harmonic transition-state theory on optB88-vdW//rev-vdW-DF2 run on dissociation step *CC(CF3)O → *CF3CO + *C on the (100) facet of Rh (remark: the same calculation in rev-vdW-DF2 missed its lab check on barriers) finished: log10 of the forward rate coefficient in s⁻¹ at 200 °C = 4.9, log10 of the forward rate coefficient in s⁻¹ at 300 °C = 6.3, log10 of the forward rate coefficient in s⁻¹ at 400 °C = 7.3, log10 of the reverse rate constant in s⁻¹ at 300 °C, per site at unit coverages = -3.5
harmonic transition-state theory on RPBE//rev-vdW-DF2 run on cyclo[CCH(O)CH2CH2CHCHCH2CH2]_ads → cyclo[CCH(O)CH2CH2CCHCH2CH2]_ads + H_ads at the iridium (100) surface finished: log10 of the forward rate coefficient in s⁻¹ at 200 °C = 12.5, log10 of the forward rate coefficient in s⁻¹ at 300 °C = 12.6, log10 of the forward rate coefficient in s⁻¹ at 400 °C = 12.7, log10 of the reverse rate constant in s⁻¹ at 300 °C, per site at unit coverages = 7.1
harmonic transition-state theory on optB88-vdW//rev-vdW-DF2 run on dissociation of adsorbed CH3CH(CH3)OH into adsorbed CH3CH(CH2)OH and H on the Ru(0001) surface precovered with 1.9 MeCp ligands per nm², simulation cell of 1.59 nm² in the surface plane (remark: the same calculation in rev-vdW-DF2 missed its lab check on clean surfaces' barriers; may be too fast, as any rise to the separated fragments isn't counted) finished: log10 of the forward rate coefficient in s⁻¹ at 200 °C = 4.4, log10 of the forward rate coefficient in s⁻¹ at 300 °C = 5.8, log10 of the forward rate coefficient in s⁻¹ at 400 °C = 6.7
harmonic transition-state theory on RPBE//rev-vdW-DF2 run on reaction Mo(PhEt)2* → Mo(cyclo[C(CHCH3)CHCHCHCHCH])(PhEt)* + H* on Mo(321) precovered with 7.8 H per nm², 1.67 nm² cell, PhEt: ethylbenzene (remark: an adsorbate's ring lies on the surface, and has nearly left its metal; may be too fast, as any rise to the separated fragments isn't counted) finished: log10 of the forward rate coefficient in s⁻¹ at 200 °C = 4.0, log10 of the forward rate coefficient in s⁻¹ at 300 °C = 5.5, log10 of the forward rate coefficient in s⁻¹ at 400 °C = 6.5